BaYb4Si5 (space group Cmcm) (no spin) was studied in r²SCAN+rVV10, where its average volume per atom equals 24.8 Å3/atom.
Within PBEsol, Si: the Si(001) surface with 2 Br and 2 Si added, structure 8ee491 is found to have a total energy change from the initial state of -1.91 eV.